Calculated properties

formula	space group	theory	calculated band gap [eV]
TaCrAgS4	Imma, no. 74	HSE	0.0
ScSr2SbO6	C2/m, no. 12	HSE	5.6
Ga3Zn5Ba2	P-4m2, no. 115	r²SCAN	0.0
SrTi2F11	P-1	r²SCAN	1.9
RhCuBi2O6	P2_1/c, no. 14	HSE	0.8
ULiK2Se4	P2/m, no. 10	HSE	1.8
BaRbAs	Pnma, no. 62	r2SCAN+rVV10	1.4
TiCu3CsS4	P2_1/m, no. 11	HSE	2.5
Cu2Rb2Si8O19	P2_1/m, no. 11	HSE	4.7
Np2LaCs3Se6	C2/m, no. 12	HSE	1.6
manganese tungstate (MnWO4)	P2_1/c, no. 14	HSE	0.8
YRhAu2	P4/mmm	r²SCAN	0.0
CoFe3Sc2	R-3m, no. 166	r²SCAN	0.0
CrNH3F3	Aem2, no. 39	HSE	5.2
Sc3Ru2In	P4/mmm	r²SCAN	0.0
Zr2UY3N6	C2/m, no. 12	HSE	0.0